Computed values

tetragonal YGa2AlN4 (space group I-4m2) by r²SCAN => directional harmonic mean hole mass ⟨1/mh*⟩⁻¹ 0.378 m_0